First-principles data

Q: What does PBEsol give for random substitution of copper by nitrogen in CuAl (C2/m) (concentration 12% on the copper sublattice, 6.0 per 100 sites overall) (remark: the lattice partly rebuilt itself on relaxing)?
A: The shortest N–N distance is 2.63 Å, the closest N···Cu contact is 1.98 Å, the closest N···Al contact is 1.84 Å, the shortest Cu–Cu distance is 2.38 Å, the closest Cu···Al contact is 2.32 Å and the shortest Al–Al distance is 2.51 Å.